First-principles data

ScAsO₄ [P4/nbm] by DFT-r2SCAN → ΔEf -2.41 eV per atom
SrCl₂·2H₂O [C2/c] by r²SCAN+rVV10 → ΔEf -1.72 eV per atom; vs measured: formation enthalpy -1438 kJ/mol for SrCl2(H2O)2 (298 K)
Rb₂ScCrF₆ [Fm3̄m] by r²SCAN+U → ΔEf -3.20 eV per atom
TiFeBe₄ [P6̄m2], no spin by DFT-r2SCAN → ΔEf -0.11 eV per atom
CoMnO3(OH) [Pm] by DFT-r2SCAN → ΔEf -1.54 eV per atom
RbScCrF₆ [P4mm] by r²SCAN+U → ΔEf -3.47 eV per atom
Cs₃InH₆ [C2/m] by DFT-r2SCAN → ΔEf -0.17 eV per atom
Ac₂MnPdO₆ [R3̄] by r²SCAN+U → ΔEf -2.62 eV per atom